Computed values

Q: What does r2SCAN give for BaPd3Sn2 [P6/mmm, hexagonal]?
A: The electronic DOS at the Fermi energy is 0.64 per eV per atom.

Task: estimate the r2SCAN result for Ti3Mn2Ru [P4/mmm, tetragonal].
Answer: electronic DOS at the Fermi energy 0.62 per eV per atom